{"compound": "orthorhombic K2CdSiTe4", "space_group": "Fmm2, orthorhombic", "system": "+2.25% biaxial strain in the (010) plane", "method": "PET-OMAD-S (machine-learned potential)", "energy relative to the unstrained cell [meV/atom]": 3.913, "mean in-plane stress, positive in tension [GPa]": 0.889}